Computed values

Task: estimate the r²SCAN result for Mg2ZnCdO4 (P1, no. 1) (P1 atomic arrangement).
Answer: density 5.785 g/cm³, nearest-neighbor distance averaged over all atoms 2.113 angstrom, unit-cell edge length a 5.354 angstrom, cell length b 6.132 angstrom and lattice parameter c 6.192 angstrom

Task: estimate the r²SCAN result for Cs4Rb2SbP (P-6m2, no. 187) (remark: without LO-TO splitting).
Answer: highest Γ-point phonon frequency 122 cm-1

Task: estimate the SevenNet-0 (machine-learned potential) result for Ba3SrGe2O6 (P-3m1, no. 164).
Answer: softest optical mode frequency at q = 0 (negative if unstable) -103.9 cm-1

Task: estimate the TASK result for GeBi2Te4 (R-3m, no. 166).
Answer: hole effective mass (harmonic mean over directions) 0.173 m_e

Task: estimate the MACE-MPA-0 (machine-learned potential) result for CaPdP (P63/mmc, no. 194).
Answer: E_f -1.02 eV/atom

Q: What does r²SCAN give for La2Sb4O8BrCl (I4/mmm, no. 139)?
A: The unit-cell edge length a is 5.460 angstrom, the lattice parameter c is 18.24 angstrom, the density is 6.157 g/cm³ and the nearest-neighbor distance averaged over all atoms is 2.365 angstrom.

Task: estimate the r²SCAN result for Cd3MgS2Te2 (Pm, no. 6).
Answer: mean atomic volume 29.6 Å³ per atom

Q: What does PBEsol+SOC give for TiVSn2S8 (P-3m1) (-2.4% biaxial strain in the (0001) plane)?
A: The magnetic moment is 0.08 μB/atom.

Q: What does PBEsol+DMFT give for ScRhPtSn (I-4m2, no. 119)?
A: The highest long-lived on-site d-electron moment in the paramagnetic (PM) phase is 0.076 Bohr magnetons, the largest instantaneous d-electron local moment is 1.161 Bohr magnetons and the quasi-particle mass in units of the bare band mass is 1.053.

Q: What does MACE-MPA-0 (machine-learned potential) give for TiFe4In (F-43m) (+0.8% biaxial strain in the (111) plane)?
A: The mean atomic volume is 13.8 Å³ per atom.

Q: What does r²SCAN give for ThTeF2 (Pmmn)?
A: The E_f is -3.32 eV/atom.

Task: estimate the AM05 result for CrNi6Al (P4/mmm, no. 123).
Answer: magnetic moment 0.16 μB/atom